Simulation summary

* V_Ta migration along the (10-11) twin boundary of WC-structure TaN: RPBE (remark: not checked against measurements) segregation energy referenced to the identical defect in bulk TaN (negative values favor segregation) -1.06 eV